Computed values

HSE06 hybrid DFT predicts that LaY2NC2 in P-3m1 (ε_biax = +1% in the (0001) plane) (remark: without LO-TO splitting) has a highest-frequency Γ mode without LO–TO splitting of 473 cm⁻¹.
DFT (PBEsol) gives MgHfPd2 in Fm-3m (+3% biaxial (111) strain at constant perpendicular cell length) (remark: without LO-TO splitting) a highest-frequency Γ mode without LO–TO splitting of 255 cm⁻¹.